eta-AuSn₄ (space group Ccce), -1.6% (010) biaxial strain; r2SCAN+SOC; DOS within ~0.2 eV of EF: 0.406 states/eV per atom; mean in-plane normal stress in the tension-positive convention: -1.716 GPa
In2Al2P3Sb (space group R3m); PBEsol; bulk elastic modulus: 66 GPa
tetragonal Cs₂O₈IBr (space group I4̄m2); SG4; ⟨ε∞⟩: 2.493; polarization-averaged long-wavelength refractive index: 1.579; birefringence (ne − no): -0.014
orthorhombic La₃PAs₂ (space group Immm); PBEsol; ΔHf: -1.54 eV per atom
orthorhombic FeRu₃Ga₁₂ (space group Amm2), +3.6% (001) biaxial strain; GW (G₀W₀@r2SCAN); calculated direct band gap: 0.533 eV
tetragonal Ag₂Cu₂TiSe₄ (space group I4̄2m), in the Ag₂Cu₂TiS₄ lattice; WC (remark: doubtful: the result may owe much to the strain of another method's geometry); calculated bandgap energy: 1.29 eV
LaAuO3 (space group Ama2); r²SCAN (remark: without LO-TO splitting); highest Γ-point phonon frequency: 648 cm-1
orthorhombic Zr₂Ti₃VO₂ (space group Imm2), [010] axis strained uniaxially by -1.2%; r²SCAN; cell volume per atom: 14.3 Å³/atom